First-principles data

1. tetragonal YBi$_{2}$O$_{4}$Cl (#123): revTPSS hole effective mass (harmonic mean over directions) 0.954 m_e
2. YInN2 (R-3m): DFT (PBE) hole effective mass (harmonic mean over directions) 0.616 m_e, isotropic shear modulus μ (Hill approximation) 76.37 GPa, Hill Young's modulus E$_{H}$ 197.1 GPa, elastic stiffness coefficient c$_{11}$ 301.9 GPa, elastic stiffness coefficient c$_{12}$ 99.17 GPa